PET-OMAD-S (machine-learned potential) gives rhombohedral ZrTi4Nb3N8 (R3m) (uniaxial strain ∥ [0001]: +3%, transverse dimensions constant) an E_strained − E_unstrained of 11.50 meV/atom and a σ_uniaxial (tensile > 0) of 11.84 GPa.
PET-MAD-S 1.6 (machine-learned potential) gives tetragonal Ta3Nb2Ru5 (P4/mmm) (biaxial ε_∥ = -1%, (110) plane) (remark: doubtful: it relaxed to a cell whose proportions differ from the given one's by over 8%) an E_strained − E_unstrained of 2.230 meV/atom and a ⟨σ_∥⟩ (tension positive) of -2.392 GPa.
PET-OMat-S (machine-learned potential) gives trigonal HfZrCrN3 (P3m1) (+1.5% uniaxial deformation along [1-100]) an E_strained − E_unstrained of 2.623 meV/atom and a σ_uniaxial (tensile > 0) of 5.121 GPa.
DFT (PBE) predicts that SnSiGe (Cm) (+1.6% biaxial strain in the (100) plane, other dimensions held) has an E_strained − E_unstrained of 5.702 meV/atom and a ⟨σ_∥⟩ (tension positive) of 2.092 GPa.
MACE-MPA-0+D3(BJ) (machine-learned potential) predicts that hexagonal MoSSe (P-6m2) (biaxial ε_∥ = +1%, (0001) plane) has an E_strained − E_unstrained of 3.241 meV/atom and a ⟨σ_∥⟩ (tension positive) of 2.672 GPa.
SevenNet-0+D3(BJ) (machine-learned potential) gives monoclinic In3Ga3S2Se4 (Cm) (-2% uniaxial deformation along [100]) an E_strained − E_unstrained of 1.219 meV/atom and a σ_uniaxial (tensile > 0) of -0.774 GPa.
DFT (PBEsol) predicts that orthorhombic MgPbS2 (Pmmn) (uniaxial strain ∥ [100]: +2%, transverse dimensions constant) has an E_strained − E_unstrained of 2.989 meV/atom and a σ_uniaxial (tensile > 0) of 2.238 GPa.
DFT-LDA predicts that InGa3SeS3 (P3m1) (-0.8% biaxial strain in the (0001) plane) has an E_strained − E_unstrained of 1.203 meV/atom and a ⟨σ_∥⟩ (tension positive) of -1.044 GPa.
SevenNet-l3i5 (machine-learned potential) gives tetragonal Zr2Co2In (P4/mbm) (+3% uniaxial deformation along [100]) an E_strained − E_unstrained of 2.821 meV/atom and a σ_uniaxial (tensile > 0) of 1.775 GPa.
MACE-MPA-0 (machine-learned potential) predicts that cubic In4SbAs3 (P-43m) (ε_biax = +3% in the (001) plane, all other strains zero) has an E_strained − E_unstrained of 16.91 meV/atom and a ⟨σ_∥⟩ (tension positive) of 2.724 GPa.
MACE-MPA-0 (machine-learned potential) gives monoclinic GeSiN2O (P2_1) (biaxial ε_∥ = +1%, (100) plane) an E_strained − E_unstrained of 1.648 meV/atom and a ⟨σ_∥⟩ (tension positive) of 1.977 GPa.
DFT (PBE) predicts that CaTiMoO6 (P312) (+2% uniaxial strain along [0001], other dimensions held) has an E_strained − E_unstrained of 1.644 meV/atom and a σ_uniaxial (tensile > 0) of 2.008 GPa.
rigid-ion Morse (force field) predicts that BaCaTi2O6 (P4/mmm) (+1% uniaxial strain along [110]) has an E_strained − E_unstrained of 0.951 meV/atom and a σ_uniaxial (tensile > 0) of 2.506 GPa.
PW91 predicts that cubic Mg2OsH6 (Fm-3m) (biaxial ε_∥ = +1%, (111) plane) has an E_strained − E_unstrained of 0.588 meV/atom and a ⟨σ_∥⟩ (tension positive) of 1.617 GPa.
SevenNet-l3i5 (machine-learned potential) predicts that tetragonal K2OsCl5Br (I4mm) (ε_biax = +3% in the (001) plane, all other strains zero) has an E_strained − E_unstrained of 3.313 meV/atom and a ⟨σ_∥⟩ (tension positive) of 0.579 GPa.
rigid-ion Morse (force field) gives Co2SiO4 (Fd-3m) (+3% biaxial strain in the (001) plane, other dimensions held) an E_strained − E_unstrained of 19.21 meV/atom and a ⟨σ_∥⟩ (tension positive) of 9.633 GPa.